Simulation summary

compound, case, method, remark, depth of the projectile (at 0.8 fs) [Å], depth of the projectile (at 6.1 fs) [Å], depth of the projectile (at 11.3 fs) [Å], depth of the projectile (at 16.5 fs) [Å], depth of the projectile (at 21.6 fs) [Å], depth of the projectile (at 27.2 fs) [Å]
bare Si(100) p(2x2) slab with tilted dimers, "one impact of a neutral 25 eV Cl atom, incidence: normal, impact parameters: 1.79 Å (first-layer Si) and 0.84 Å (Si, 1.4 Å deep), slab temperature: 0 K, depth origin: topmost host atom, positive downward", r²SCAN molecular dynamics, "one trajectory, not a mean", -3.31, -2.68, -2.05, -1.42, -0.79, -0.17